Simulation summary

compound	space group	functional	result	observed
Ga6P5Sb	Cm, #8	MACE-MPA-0+D3(BJ) (machine-learned potential)	shear modulus (Hill average) 30.54 GPa; Young's modulus (Hill average) 81.27 GPa; Poisson's ratio (Hill average) 0.331; Vickers hardness (empirical estimate) 4.611 GPa; longitudinal speed of sound in a polycrystal 5.158 km/s; transverse speed of sound in a polycrystal 2.595 km/s	-
CaZrO3	Cmcm, #63	SevenNet-l3i5 (machine-learned potential)	shear modulus (Hill average) 58.57 GPa; Young's modulus (Hill average) 152.6 GPa; Poisson's ratio (Hill average) 0.303; longitudinal speed of sound in a polycrystal 6.731 km/s; transverse speed of sound in a polycrystal 3.578 km/s; elastic Debye temperature 506.0 K	CaZrO3 (Pnma): Young's modulus 180 GPa (ceramic)